First-principles data

crystal, symmetry, case, theory, result
AlBiO3, C2/m, +2% (001) biaxial strain, DFT (r2SCAN), median optical transition energy E_med 6.955 eV; strain energy per atom 4.781 meV/atom; mean in-plane normal stress in the tension-positive convention 3.451 GPa
SrPbMgH6, P3m1, +3.6% [0001]/[1-100] shear strain, DFT (r2SCAN), median optical transition energy E_med 4.794 eV; strain energy per atom 1.099 meV/atom; τ_shear 0.805 GPa
Hf2TeSeH2Br2, Pm, -, G0W0+BSE, median optical transition energy E_med 5.478 eV
AgBGeSe4, I-4, -, vdW-DF2, median optical transition energy E_med 2.903 eV